DFT results

Calculations on CsCl-type PdIn (at 3 GPa) with DFT (r2SCAN) yield a V/N of 17.1 A^3/atom.
With r2SCAN+D3(BJ), we obtain for trigonal ordered AlSe0.5S0.5 [P-3m1] a V/N of 23.3 A^3/atom.